When electron carriers in GaCd2AgSe4 (#6) is calculated with HSE06 with spin–orbit coupling, the Seebeck coefficient (1e+18 cm⁻³ doping, 900 K) is -37 μV/K, the Seebeck coefficient (1e+19 cm⁻³ doping, 900 K) is -57 μV/K and the Seebeck coefficient (1e+20 cm⁻³ doping, 900 K) is -70 μV/K.
When mobile holes (h⁺) in NaHF2 (#166) is calculated with r2SCAN with spin–orbit coupling (remark: The holes are so heavy that they may hop rather than move in bands, which the calculation assumes), the Seebeck coefficient (1e+18 cm⁻³ doping, 900 K) is 960 μV/K, the Seebeck coefficient (1e+19 cm⁻³ doping, 900 K) is 762 μV/K, the Seebeck coefficient (1e+20 cm⁻³ doping, 900 K) is 563 μV/K and the Seebeck coefficient (1e+21 cm⁻³ doping, 900 K) is 365 μV/K.
When holes in CaMoO4 (C2/m) is calculated with r2SCAN with spin–orbit coupling (remark: The holes are so heavy that they may hop rather than move in bands, which the calculation assumes), the Seebeck coefficient (1e+18 cm⁻³ doping, 900 K) is 879 μV/K, the Seebeck coefficient (1e+19 cm⁻³ doping, 900 K) is 681 μV/K, the Seebeck coefficient (1e+20 cm⁻³ doping, 900 K) is 483 μV/K and the Seebeck coefficient (1e+21 cm⁻³ doping, 900 K) is 285 μV/K.
When electron carriers in SbOF3 (#2) is calculated with r2SCAN with spin–orbit coupling, the Seebeck coefficient (1e+18 cm⁻³ doping, 900 K) is -596 μV/K, the Seebeck coefficient (1e+19 cm⁻³ doping, 900 K) is -399 μV/K, the Seebeck coefficient (1e+20 cm⁻³ doping, 900 K) is -209 μV/K and the Seebeck coefficient (1e+21 cm⁻³ doping, 900 K) is -65 μV/K.
We ran HSE06 with spin–orbit coupling on electron carriers in SnCdCu2TeSe3 (#8) and found that its Seebeck coefficient (1e+18 cm⁻³ doping, 900 K) is -289 μV/K, its Seebeck coefficient (1e+19 cm⁻³ doping, 900 K) is -202 μV/K and its Seebeck coefficient (1e+20 cm⁻³ doping, 900 K) is -113 μV/K.
We ran r2SCAN with spin–orbit coupling on electron carriers in ordered GaAl2O5 (#58) and found that its Seebeck coefficient (1e+18 cm⁻³ doping, 900 K) is -725 μV/K, its Seebeck coefficient (1e+19 cm⁻³ doping, 900 K) is -527 μV/K, its Seebeck coefficient (1e+20 cm⁻³ doping, 900 K) is -329 μV/K and its Seebeck coefficient (1e+21 cm⁻³ doping, 900 K) is -136 μV/K.
We ran r2SCAN with spin–orbit coupling on electron carriers in 6H-Ta2SrBa3O9 and found that its Seebeck coefficient (1e+18 cm⁻³ doping, 900 K) is -743 μV/K, its Seebeck coefficient (1e+19 cm⁻³ doping, 900 K) is -545 μV/K, its Seebeck coefficient (1e+20 cm⁻³ doping, 900 K) is -349 μV/K and its Seebeck coefficient (1e+21 cm⁻³ doping, 900 K) is -167 μV/K.
When electron carriers in ordered Cs2K0.5Li0.5GaF6 (#166) is calculated with r2SCAN with spin–orbit coupling, the Seebeck coefficient (1e+18 cm⁻³ doping, 900 K) is -545 μV/K, the Seebeck coefficient (1e+19 cm⁻³ doping, 900 K) is -348 μV/K and the Seebeck coefficient (1e+20 cm⁻³ doping, 900 K) is -164 μV/K.
We ran r2SCAN with spin–orbit coupling on electron carriers in Zn2SiO4 phase II and found that its Seebeck coefficient (1e+18 cm⁻³ doping, 900 K) is -505 μV/K, its Seebeck coefficient (1e+19 cm⁻³ doping, 900 K) is -309 μV/K and its Seebeck coefficient (1e+20 cm⁻³ doping, 900 K) is -133 μV/K.
When mobile holes (h⁺) in UK4O5 (#2) is calculated with r2SCAN with spin–orbit coupling (remark: The holes are so heavy that they may hop rather than move in bands, which the calculation assumes), the Seebeck coefficient (1e+18 cm⁻³ doping, 900 K) is 823 μV/K, the Seebeck coefficient (1e+19 cm⁻³ doping, 900 K) is 625 μV/K, the Seebeck coefficient (1e+20 cm⁻³ doping, 900 K) is 426 μV/K and the Seebeck coefficient (1e+21 cm⁻³ doping, 900 K) is 224 μV/K.
We ran r2SCAN with spin–orbit coupling on electron carriers in chalcopyrite InLiSe2 and found that its Seebeck coefficient (1e+18 cm⁻³ doping, 900 K) is -467 μV/K, its Seebeck coefficient (1e+19 cm⁻³ doping, 900 K) is -274 μV/K and its Seebeck coefficient (1e+20 cm⁻³ doping, 900 K) is -112 μV/K.
We ran r2SCAN with spin–orbit coupling on electron carriers in IrAgS2 (#11) (remark: The undoped crystal's own electrons and holes change the coefficient by 10 μV/K or more up to 10¹⁸ per cm³ at 900 K, and the second set's often at heavier doping and lower temperature too. Those values hang on the gap, and on giving electrons and holes the same relaxation time. r2SCAN usually makes a gap too narrow. HSE06 gives these bands a gap of 1.82 eV) and found that its Seebeck coefficient (1e+18 cm⁻³ doping, 900 K) is -587 μV/K, its Seebeck coefficient (1e+19 cm⁻³ doping, 900 K) is -478 μV/K, its Seebeck coefficient (1e+20 cm⁻³ doping, 900 K) is -284 μV/K and its Seebeck coefficient (1e+21 cm⁻³ doping, 900 K) is -121 μV/K.
When electron carriers in ordered AgGaTe1.5S0.5 (#5) is calculated with r2SCAN with spin–orbit coupling, the Seebeck coefficient (1e+18 cm⁻³ doping, 900 K) is -372 μV/K, the Seebeck coefficient (1e+19 cm⁻³ doping, 900 K) is -194 μV/K and the Seebeck coefficient (1e+20 cm⁻³ doping, 900 K) is -99 μV/K.
When electron carriers in α-W2YKO8 is calculated with r2SCAN with spin–orbit coupling, the Seebeck coefficient (1e+18 cm⁻³ doping, 900 K) is -801 μV/K, the Seebeck coefficient (1e+19 cm⁻³ doping, 900 K) is -603 μV/K, the Seebeck coefficient (1e+20 cm⁻³ doping, 900 K) is -404 μV/K and the Seebeck coefficient (1e+21 cm⁻³ doping, 900 K) is -204 μV/K.
When mobile holes (h⁺) in As2Se2S (#12) is calculated with r2SCAN with spin–orbit coupling (remark: The undoped crystal's own electrons and holes change the coefficient by 10 μV/K or more up to 10¹⁸ per cm³ at 600 K and up to 10¹⁹ at 900 K, and the second set's often at heavier doping and lower temperature too. Those values, of which some even have their sign reversed, hang on the gap, and on giving electrons and holes the same relaxation time. r2SCAN usually makes a gap too narrow. HSE06 gives these bands a gap of 1.08 eV), the Seebeck coefficient (1e+18 cm⁻³ doping, 900 K) is -84 μV/K, the Seebeck coefficient (1e+19 cm⁻³ doping, 900 K) is 452 μV/K, the Seebeck coefficient (1e+20 cm⁻³ doping, 900 K) is 311 μV/K and the Seebeck coefficient (1e+21 cm⁻³ doping, 900 K) is 126 μV/K.
We ran r2SCAN with spin–orbit coupling on holes in AgVOF4 (P21/c) (remark: The holes are so heavy that they may hop rather than move in bands, which the calculation assumes) and found that its Seebeck coefficient (1e+18 cm⁻³ doping, 900 K) is 816 μV/K, its Seebeck coefficient (1e+19 cm⁻³ doping, 900 K) is 622 μV/K, its Seebeck coefficient (1e+20 cm⁻³ doping, 900 K) is 423 μV/K and its Seebeck coefficient (1e+21 cm⁻³ doping, 900 K) is 223 μV/K.
When electron carriers in ScCuAs2O7 (#5) is calculated with r2SCAN with spin–orbit coupling (remark: The undoped crystal's own electrons and holes change the coefficient by 10 μV/K or more up to 10¹⁸ per cm³ at 600 K and up to 10¹⁹ at 900 K, and the second set's often at heavier doping and lower temperature too. Those values hang on the gap, and on giving electrons and holes the same relaxation time. r2SCAN usually makes a gap too narrow. HSE06 gives these bands a gap of 2.11 eV), the Seebeck coefficient (1e+18 cm⁻³ doping, 900 K) is -301 μV/K, the Seebeck coefficient (1e+19 cm⁻³ doping, 900 K) is -287 μV/K and the Seebeck coefficient (1e+20 cm⁻³ doping, 900 K) is -162 μV/K.
When holes in Rb2Au3Tl (Pmma) is calculated with HSE06 with spin–orbit coupling, the Seebeck coefficient (1e+18 cm⁻³ doping, 900 K) is -14 μV/K, the Seebeck coefficient (1e+19 cm⁻³ doping, 900 K) is -14 μV/K, the Seebeck coefficient (1e+20 cm⁻³ doping, 900 K) is -10 μV/K and the Seebeck coefficient (1e+21 cm⁻³ doping, 900 K) is 11 μV/K.
When electrons in Lu6WO12 (R-3) is calculated with HSE06 with spin–orbit coupling (remark: The electrons are so heavy that they may hop rather than move in bands, which the calculation assumes), the Seebeck coefficient (1e+18 cm⁻³ doping, 900 K) is -788 μV/K, the Seebeck coefficient (1e+19 cm⁻³ doping, 900 K) is -589 μV/K, the Seebeck coefficient (1e+20 cm⁻³ doping, 900 K) is -391 μV/K and the Seebeck coefficient (1e+21 cm⁻³ doping, 900 K) is -188 μV/K.
We ran HSE06 with spin–orbit coupling on holes in Ba2GaGeN (P21/m) and found that its Seebeck coefficient (1e+18 cm⁻³ doping, 900 K) is 110 μV/K, its Seebeck coefficient (1e+19 cm⁻³ doping, 900 K) is 202 μV/K, its Seebeck coefficient (1e+20 cm⁻³ doping, 900 K) is 207 μV/K and its Seebeck coefficient (1e+21 cm⁻³ doping, 900 K) is 77 μV/K.
When electron carriers in Al4CON2 (#121) is calculated with r2SCAN with spin–orbit coupling, the Seebeck coefficient (1e+18 cm⁻³ doping, 900 K) is -525 μV/K, the Seebeck coefficient (1e+19 cm⁻³ doping, 900 K) is -329 μV/K and the Seebeck coefficient (1e+20 cm⁻³ doping, 900 K) is -151 μV/K.
We ran r2SCAN with spin–orbit coupling on electron carriers in Ti2CS (#194) (remark: The undoped crystal's own electrons and holes change the coefficient by 10 μV/K or more up to 10²¹ per cm³ at 300 K, up to 10²¹ at 600 K and up to 10²¹ at 900 K, and the second set's often at heavier doping and lower temperature too. Those values hang on the overlap, and on giving electrons and holes the same relaxation time. r2SCAN can close a real gap) and found that its Seebeck coefficient (1e+18 cm⁻³ doping, 900 K) is -28 μV/K, its Seebeck coefficient (1e+19 cm⁻³ doping, 900 K) is -28 μV/K, its Seebeck coefficient (1e+20 cm⁻³ doping, 900 K) is -30 μV/K and its Seebeck coefficient (1e+21 cm⁻³ doping, 900 K) is -39 μV/K.
We ran HSE06 with spin–orbit coupling on electron carriers in SnBa3P3 (#14) and found that its Seebeck coefficient (1e+18 cm⁻³ doping, 900 K) is -688 μV/K, its Seebeck coefficient (1e+19 cm⁻³ doping, 900 K) is -497 μV/K, its Seebeck coefficient (1e+20 cm⁻³ doping, 900 K) is -302 μV/K and its Seebeck coefficient (1e+21 cm⁻³ doping, 900 K) is -124 μV/K.
We ran r2SCAN with spin–orbit coupling on holes in InIrSe3 (R-3) (remark: The undoped crystal's own electrons and holes change the coefficient by 10 μV/K or more up to 10¹⁸ per cm³ at 300 K, up to 10²⁰ at 600 K and up to 10²⁰ at 900 K, and the second set's often at heavier doping and lower temperature too. Those values, of which some even have their sign reversed, hang on the gap, and on giving electrons and holes the same relaxation time. r2SCAN usually makes a gap too narrow. HSE06 gives these bands a gap of 0.73 eV) and found that its Seebeck coefficient (1e+18 cm⁻³ doping, 900 K) is -118 μV/K, its Seebeck coefficient (1e+19 cm⁻³ doping, 900 K) is -86 μV/K, its Seebeck coefficient (1e+20 cm⁻³ doping, 900 K) is 225 μV/K and its Seebeck coefficient (1e+21 cm⁻³ doping, 900 K) is 183 μV/K.